With DFT (LDA), we obtain for AgSbTeSe (R3m) (remark: doubtful) a density of states within about 0.2 eV of the Fermi level of 0.164 states/eV per atom.

Calculations on SnAl7 (P4/mmm) with DFT-PBEsol (remark: doubtful) yield a density of states within about 0.2 eV of the Fermi level of 0.390 states/eV per atom.

With optB88-vdW, we obtain for Hf2TiNiSi4 (Pm) (+1.8% [100]/[010] shear strain) a density of states within about 0.2 eV of the Fermi level of 0.567 states/eV per atom.

Calculations on CoNi2Si6 (I4/mmm) with WC+SOC yield a density of states within about 0.2 eV of the Fermi level of 0.165 states/eV per atom.

With DFT-r2SCAN, we obtain for Ti2CoCu (P4/mmm) (-2% uniaxial strain along [100]) a density of states within about 0.2 eV of the Fermi level of 1.071 states/eV per atom, a mean Fermi velocity of 2.753 10⁵ m/s, an energy relative to the unstrained cell of 2.717 meV/atom and a uniaxial stress, positive in tension of -2.945 GPa.

Calculations on PbHgSTe (P4/mmm) with SCAN yield a density of states within about 0.2 eV of the Fermi level of 0.336 states/eV per atom and a mean Fermi velocity of 7.197 10⁵ m/s.

With DFT (LDA), we obtain for TiNiGeV (Pmn21) a density of states within about 0.2 eV of the Fermi level of 1.022 states/eV per atom.

Calculations on IrCoAl2 (P4/mmm) (+2% [110] uniaxial strain) with DFT-PBEsol yield a density of states within about 0.2 eV of the Fermi level of 0.307 states/eV per atom, a mean Fermi velocity of 4.073 10⁵ m/s, a spin polarisation near the Fermi level of 14.78 %, a largest spin moment on one atom of 0.278 μB, an energy relative to the unstrained cell of 4.929 meV/atom and a uniaxial stress, positive in tension of 6.468 GPa.

Calculations on TaWMo3P5 (P3m1) with DFT-PBEsol yield a density of states within about 0.2 eV of the Fermi level of 0.393 states/eV per atom.

Calculations on a sheet of TiMo3Se4Te4 with DFT-PBE yield a density of states within about 0.2 eV of the Fermi level of 0.386 states/eV per atom.

With DFT-PBEsol, we obtain for Fe2CoNiB4 (Pm) (ε_biax = -1.5% in the (100) plane, all other strains zero) a density of states within about 0.2 eV of the Fermi level of 0.491 states/eV per atom, a spin polarisation near the Fermi level of -57.88 %, a largest spin moment on one atom of 0.651 μB, an energy relative to the unstrained cell of 7.912 meV/atom and a mean in-plane stress, positive in tension of -11.49 GPa.

Calculations on α-MnTe (P63/mmc) (ε_biax = -3% in the (0001) plane, all other strains zero) with DFT-PBEsol (remark: doubtful) yield a density of states within about 0.2 eV of the Fermi level of 0.273 states/eV per atom.